Compound, Symmetry, Case, Functional, Remark, Surface energy per unit area [J/m²]
W2Tc2H3, Pbam, (010) surface, r²SCAN, -, 2.1
Ba1 Mo3 O10 (10-1) surface, No. 14, -, r²SCAN, -, 0.3
La4GdO7, R-3m, (01-15) surface, r²SCAN, -, 0.6
Cr1 F3 (10-14) surface, No. 167, -, r2SCAN+U, -, 1.0
N4 Ni1 Th4 (110) surface, No. 129, spin-unpolarized, r²SCAN, -, 1.3
CrMoO3, R3c, (11-20) surface, r2SCAN+U, -, 1.8
Ga1 Ge1 Li2 (01-11) surface, No. 164, -, PBEsol, -, 0.5
L12 Ni3Cu (110) surface, -, -, r²SCAN, -, 2.3
Li2 Nb1 O6 Ru1 (120) surface, No. 13, -, r²SCAN, -, 0.8
Bi1 Cl8 Sb1 (101) surface, No. 62, -, r²SCAN, -, 0.0
Ba2 Br1 Li1 O6 (331) surface, No. 225, -, r²SCAN, may be polar, 0.9
CdSeO4, Cmcm, (011) surface, r2SCAN+rVV10, -, 0.7